Calculated properties

According to DFT-LDA, Mn2SeTe [P-6m2] (-1% biaxial strain in the (11-20) plane) (remark: doubtful) has an electronic DOS in a window of about ±0.2 eV centered on the Fermi energy of 0.178 states/eV per atom.
According to DFT (PBE), tetragonal ZrCr$_{4}$N$_{5}$ [I4/mmm, No. 139] has an electronic DOS in a window of about ±0.2 eV centered on the Fermi energy of 0.662 states/eV per atom, a degree of spin polarisation around E$_{F}$ of 60.27 % and a maximum local spin moment of 2.772 μB.
According to PBE+rVV10L, tetragonal SnH [P4$_{2}$/mmc, No. 131] has an electronic DOS in a window of about ±0.2 eV centered on the Fermi energy of 0.301 states/eV per atom and a Fermi-surface average of v$_{F}$ of 11.40 10⁵ m/s.
According to DFT-LDA, hexagonal ordered W$_{0.5}$Mo$_{0.5}$PCl [P$\bar{6}$m2, No. 187] has an electronic DOS in a window of about ±0.2 eV centered on the Fermi energy of 0.688 states/eV per atom.